Calculated properties

clean AlN(10-10), surface Al atom (bonded to 3 N, and to N of the adsorbate; 0.1 Å below the adsorbate-free surface's top heavy atom; one of 2 alike) beside intact adsorbed N2H4, coverage 1.08 per nm² by r2SCAN ΔSCF on r2SCAN+rVV10 geometries (remark: its lab check passed, but had no case like this) → core-level Al 2p3/2 binding-energy shift (relative to the substrate's own line) 0.48 eV, initial-state part of the Al 2p3/2 shift (relative to the substrate's own line) 0.29 eV, final-state (screening) part of the Al 2p3/2 shift (relative to the substrate's own line) 0.19 eV